PBEsol ΔSCF on r2SCAN+rVV10 geometries run on bare m-HfO2(001) surface, surface Hf atom (bonded to 5 O, and to N of the adsorbate; 0.8 Å below the adsorbate-free surface's top heavy atom) beside reacted SiH(NMe2)3 (split into C4H13N2Si (on Hf and O) and C2H6N (on Hf)), coverage 0.95 per nm² (remark: its lab check passed, but had no case like this; the surface is metastable, as it has a lower form; its calibration, in a metal, may not carry over; other products may be lower; less sure for a transition metal in a compound) finished: EB(Hf 4f7/2) (adsorbate-free surface E_vac = 0, calibrated to one experimental line) = 21.58 eV